{"formula": "bare W(110) surface", "case": "reaction Hf(NMe2)4 → Hf(NMe2)3* + NMe2* (Hf(NMe2)4 = tetrakis(dimethylamido)hafnium) at a full inhibitor layer of pyridine (bound by pyridine → C5H4N* + ½ H2; 4.7 per nm²), 1.48 nm² periodic slab model", "xc": "r2SCAN+rVV10", "remark": "an unconfirmed saddle; the inhibitors move aside, over an unknown barrier", "reacting Hf-N distance at the transition state [Å]": 3.23, "reacting N-W distance at the transition state [Å]": 2.25}